DFT results

According to HSE06, KCuC2 (No. 123) has a mass per unit volume of 2.265 g/cm^3, an average nearest-neighbor distance ⟨dNN⟩ of 1.866 Å, a lattice parameter a of 4.327 Å, a unit-cell parameter c of 4.959 Å and a mean interatomic distance between potassium and its 8 nearest neighbouring atoms of 3.122 Å.
At the LDA level, ordered In0.5Ga0.5As (No. 156) (superlattice, 1/1 stacking) shows a GH of 33.27 GPa, a Young's modulus (Voigt–Reuss–Hill average) of 85.51 GPa, a Poisson's ratio νH in the Hill approximation of 0.285, an empirically predicted hardness HV of 5.024 GPa, a vL (polycrystal) of 4.442 km s⁻¹ and a speed of sound (shear waves, polycrystal) of 2.436 km s⁻¹.
According to LDA (VWN), Y2PdAg (Fm-3m) has a density of electronic states g(E) within roughly 0.4 eV on either side of the Fermi level of 0.738 states/eV per atom.
At the MACE-MPA-0 (machine-learned potential) level, CrMoAs4 (No. 187) (superlattice, 1/1 stacking) (remark: doubtful: it relaxed to a cell whose proportions differ from the given one's by over 8%) shows an atomic volume of 17.6 A^3/atom.
According to r²SCAN+rVV10, ordered YSi0.5Ge0.5 (No. 38) (superlattice, 1/1 stacking) has a density of electronic states g(E) within roughly 0.4 eV on either side of the Fermi level of 0.472 states/eV per atom.
At the HSE06 level, Cs2BaSrSb2 (No. 49) (superlattice, 1/1 stacking) shows a calculated bandgap of 1.57 eV.
At the r²SCAN level, δ-Pd2Al3 shows a density of electronic states g(E) within roughly 0.4 eV on either side of the Fermi level of 0.219 states/eV per atom.
At the rVV10 level, CoNi3Se4 (P-43m) shows a magnetization M of 0.18 Bohr magnetons per atom.
At the PBEsol level, YPtSiGe (No. 38) (superlattice, 1/1 stacking) shows a formation enthalpy of -0.93 eV per atom.
According to r²SCAN, Hf4ZrTiN2 (No. 65) (superlattice, 2/2 stacking) has a mean interatomic distance between titanium and its 2 nearest neighbouring atoms of 2.376 Å.
According to PBEsol, a sheet of MnSeTe (two layers, parallel, Se over Mn) has a magnetization M of 0.99 Bohr magnetons per atom.
At the MACE-MPA-0 (machine-learned potential) level, LiMgIr4Sn4 (No. 25) (superlattice, 1/1 stacking) shows an atomic volume of 18.7 A^3/atom.